Simulation summary

According to r²SCAN, orthorhombic W-Ru compound WRu₃ [Imm2] has an elastic constant (C11) of 544 GPa, an elastic constant (C12) of 206 GPa, an elastic constant (C13) of 227 GPa, an elastic constant (C22) of 629 GPa, an elastic constant (C23) of 195 GPa and an elastic constant (C33) of 562 GPa. According to r2SCAN+rVV10, orthorhombic C₅H₂N₄ [Pca2₁] has a calculated least direct gap of 2.62 eV. According to r2SCAN+rVV10, triclinic zinc monoantimonide [P1̄] has a mean Bader charge (Zn) of 0.31 e and a mean Bader charge (Sb) of -0.31 e. According to r²SCAN, monoclinic silver iridium oxide Ag₂IrO₄ [C2/m] has a mean Bader charge (Ag) of 0.75 e, a mean Bader charge (Ir) of 2.13 e and a mean Bader charge (O) of -0.90 e.